DFT results

[DFT (r2SCAN)] Ti5MgO10 (space group P2_1/m), (101) slab, outermost layer 4 O, subsurface MgTiO2: outward relaxation of surface O atoms relative to the slab center = -0.10 angstrom
[r²SCAN with HSE06 band edges] Mo3BaO10 (space group P2_1/c), point defect C_O, Wyckoff position 4e (0.37, 0.12, 0.11), at the chemical potential limit most favorable to the defect: formation energy in the +4 charge state with the Fermi level at the valence band maximum = -5.09 eV, formation energy in the +3 charge state with the Fermi level at the valence band maximum = -2.21 eV, formation energy in the +1 charge state with the Fermi level at the valence band maximum = 4.07 eV, formation energy in the 0 charge state with the Fermi level at the valence band maximum = 7.09 eV, formation energy in the -1 charge state with the Fermi level at the valence band maximum = 10.38 eV, formation energy in the -2 charge state with the Fermi level at the valence band maximum = 13.18 eV